Simulation summary

crystal  space group  system  method  result
(101)-oriented orthorhombic Hf₂CuSi₄ surface  Cmcm  -  r2SCAN+rVV10  surface energy 2.15 J m⁻²
(301)-oriented orthorhombic PrAu₂In₄ surface  Pnma  -  r2SCAN  workfunction 3.91 eV
beta-zinc pyrophosphate  C2/m  -  DD-r2SCANH with spin-orbit coupling  calculated E_g 7.90 eV
monoclinic La₂MgSnO₆  P2₁/c  -  r2SCAN  formation energy -3.08 eV/atom
cubic Ho₄PtCu₃  Im3̄m  -  r2SCAN  ρ_calc 10.78 g/cc; decomposition energy (negative if stable) 28 meV/atom; density of states at the Fermi level 0.51 per eV per atom
orthorhombic Li₈As₂Te  Immm  -  HSE06  calculated min. direct gap 2.00 eV; calculated E_g^SOC 1.70 eV
ullmannite-type BiIrS  -  -  r2SCAN  formation energy -0.34 eV/atom
GeSi2O6  C2  -  HSE06  calculated E_g 6.81 eV
orthorhombic Mg₂OSe  Pmmn  -  r2SCAN  highest principal lattice thermal conductivity (LTC) at 300 K from an r2SCAN phonon BTE calculation 11.10 W/m-K
Nb2InC MAX phase  P63/mmc  (10-12) surface  r2SCAN  workfunction 3.62 eV
monoclinic CsTeSe₃  P2₁/c  -  r2SCAN  calculated Kane energy at the minimum direct band gap 0.42 eV
rhombohedral CaHf(BO₃)₂  R3̄  -  HSE06  calculated E_g 6.99 eV
Y5GaTe5  C2/m  -  Boltzmann equation in r2SCAN  fractional contribution of intermode tunnelling to κ_ph at T = 300 K from the phonon Boltzmann equation in r2SCAN 3.58 %; average frequency-normalised phonon linewidth at 300 K (Boltzmann transport, r2SCAN) 0.96 %
tetragonal Nb₃Ge₂  P4/mbm  -  r2SCAN  magnetic moment per atom 0.00 μB/atom
tetragonal Ag₂CuSbTe₄  I4̄2m  -  r2SCAN  bulk modulus B_0 46 GPa
A15 Zr3Au  Pm-3n  -  G0W0@r2SCAN  excited-electron lifetime at 2 eV from one-shot GW 3.9 fs; inelastic mean free path (IMFP) of 2 eV electrons from G₀W₀ 1.4 nm; inelastic mean free path (IMFP) of 5 eV electrons from G₀W₀ 0.42 nm; inelastic lifetime τ of 2 eV holes in the G0W0 approximation 2.2 fs; hole λ_inel (2 eV, G₀W₀) 0.7 nm
orthorhombic thallium metavanadate  Pbcm  -  HSE06  calculated E_g 4.35 eV
rhombohedral aluminum monoselenide  R3m  -  HSE06+D3  calculated min. direct gap 3.06 eV; ρ_calc 3.68 g/cc; decomposition energy (negative if stable) 40 meV/atom
Y3MgN  Pm-3m  temperature: 300  self-consistent phonons (a learned potential corrected by r2SCAN, on DFT's structure as the potential relaxed it when warm)  minimum static SCPH frequency in the supercell at 300 K with a machine-learned potential corrected to r2SCAN 16 cm⁻¹; lowest static phonon frequency among unit-cell-doubling modes at 300 K from SCPH using an r²SCAN-corrected interatomic potential 16 cm⁻¹; static frequency of the lowest-lying zone-centre optic mode at 300 K by SCPH with an interatomic potential corrected to the r2SCAN level 119 cm⁻¹; degree of anharmonicity at 300 K with zero-point vibrations included (SCPH, ML potential corrected to r2SCAN) 0.20; volume at 300 K from SCPH with an r2SCAN-corrected machine-learned potential 23.46 Å³/atom; SCPH phonon free energy at 300 K using a machine-learned potential corrected to r2SCAN -14.3 meV/atom
(0001)-oriented rhombohedral Bi₄Te₃Se₃ surface  R3m  -  r2SCAN+D4  surface energy 0.13 J m⁻²
monoclinic Bi₅Ir₂O₁₂  C2/m  -  r2SCAN+rVV10  ρ_calc 9.89 g/cc; decomposition energy (negative if stable) 52 meV/atom; energy of cohesion 4.41 eV/atom; density of states at the Fermi level 0.23 per eV per atom
rhombohedral HgGa₄Sb₄Te  R3m  temperature: 300, grain: 20, mass of: Hg, mass: 69.7  Boltzmann equation in r2SCAN, with Hg's mass set to 69.7  directionally averaged κ_L at 300 K from the r2SCAN phonon BTE with one element's mass altered 4.53 W/m-K; lattice thermal conductivity along the most conductive direction at 300 K (BTE, r2SCAN, atomic mass of one element changed) 5.62 W/m-K; lattice thermal conductivity along the least conductive direction at 300 K (BTE, r2SCAN, one element's atomic mass modified) 2.36 W/m-K; κ_lat anisotropy ratio (max/min) at 300 K from the r2SCAN phonon BTE with mass substitution on a single element 2.37; isotopically pure average lattice thermal conductivity at 300 K (r2SCAN, BTE, one element's mass changed) 4.59 W/m-K; mean fractional linewidth ⟨Γ/ω⟩ at T = 300 K from the phonon BTE (r2SCAN, one element assigned a different mass) 1.78 %
monoclinic Ag₂MgSiTeSe₃  Cm  -  r2SCAN  cell volume per atom 26.6 Å³/atom
monoclinic SrSn₃Se₄  Pm  -  perturbation theory (r2SCAN)  ε_∞ used in AMSET 13.3